{"compound": "t-HfO2(001)/LiCl(100) heterojunction", "method": "r²SCAN+rVV10 with HSE06 band edges", "valence band step from LiCl to HfO2 [eV]": -0.31, "conduction band step from LiCl to HfO2 [eV]": -1.90}
{"compound": "3C-SiC(110) with a Tb overlayer", "method": "r²SCAN", "specific interfacial energy [J m-2]": 0.48}
{"compound": "amorphous SiO2/largely crystalline HfO2 with a layer of Th oxide at 10.9×10¹⁴ cations/cm²", "method": "r²SCAN", "remark": "a learned potential made the glass; this method failed its lab check", "ΔV_th [V]": -0.515, "thickness increment Δt [angstrom]": 4.755, "formation energy E_f per cation (crystalline oxide reference) [eV]": 0.618}
{"compound": "Li2S(111)/Ag2BaGeS4(100)", "method": "r²SCAN+rVV10", "interface separation energy [J m-2]": 0.32, "minimum atom–atom distance between film and substrate [angstrom]": 2.41, "interface dipole potential step ΔV [eV]": -0.90}
{"compound": "InGaP2(001) with a PtGa2 overlayer", "method": "r²SCAN with HSE06 band edges", "remark": "this method failed a lab check: a barrier's change between two contacts on one III–V crystal; this method failed a lab check: a barrier's change between two nitrides or other such compounds on Si or Ge", "E_c − E_F at the interface [eV]": 1.04, "E_F − E_v at the interface [eV]": 0.69}
{"compound": "AlN(000-1) with a Pt2Ga3 overlayer", "method": "r²SCAN", "specific interfacial energy [J m-2]": 1.76}
{"compound": "Pnma Na2S5(110) on Pna21 BiInO3(100)", "method": "r²SCAN+rVV10", "interface separation energy [J m-2]": 0.62, "minimum atom–atom distance between film and substrate [angstrom]": 2.24, "interface dipole potential step ΔV [eV]": -0.87}
{"compound": "Ca2Sn(100)/NiWO4(010) heterojunction", "method": "r²SCAN+rVV10 with HSE06 band edges", "valence band step from NiWO4 to Ca2Sn [eV]": 3.81, "conduction band step from NiWO4 to Ca2Sn [eV]": 0.30}
{"compound": "monolayer MoS2 on Al(111)", "method": "r²SCAN+rVV10", "work of separation without relaxation [J m-2]": 0.420, "out-of-plane spacing between the 2D layer and the electrode [angstrom]": 3.143, "work function Φ of the contact [eV]": 4.129, "vacuum level shift on adding the 2D layer [eV]": 0.465}
{"compound": "BeTe(110)/GaAs(110) heterojunction", "method": "r²SCAN+rVV10 with HSE06 band edges", "remark": "this method missed its lab check", "conduction band step from GaAs to BeTe [eV]": 0.72}
{"compound": "Ge(110) with a PdZn overlayer", "method": "r²SCAN", "specific interfacial energy [J m-2]": 0.78}
{"compound": "CdI2 on HfSe2", "method": "r²SCAN+rVV10 with HSE06 band edges", "conduction band step from HfSe2 to CdI2 [eV]": 1.186}
{"compound": "ZnSiAs2(110)/Si(110) heterojunction", "method": "r²SCAN+rVV10 with HSE06 band edges", "remark": "not checked against measurements", "valence band step from Si to ZnSiAs2 [eV]": -0.09, "conduction band step from Si to ZnSiAs2 [eV]": 0.49}
{"compound": "Ca2Ta2O7(110)/ScNiSb(110) heterojunction", "method": "r²SCAN+rVV10 with HSE06 band edges", "valence band step from ScNiSb to Ca2Ta2O7 [eV]": -3.43, "conduction band step from ScNiSb to Ca2Ta2O7 [eV]": -0.08}
{"compound": "WS2(0001)/Cu3TaS4(110) heterojunction", "method": "r²SCAN+rVV10 with HSE06 band edges", "valence band step from Cu3TaS4 to WS2 [eV]": -0.23, "conduction band step from Cu3TaS4 to WS2 [eV]": -1.57}
{"compound": "AgInS2(110)/InGaP2(112) [zincblende (110)] heterojunction, coincidence cell 2", "method": "r²SCAN+rVV10 with HSE06 band edges", "remark": "not checked against measurements", "valence band step from InGaP2 to AgInS2 [eV]": -0.49, "conduction band step from InGaP2 to AgInS2 [eV]": -0.82}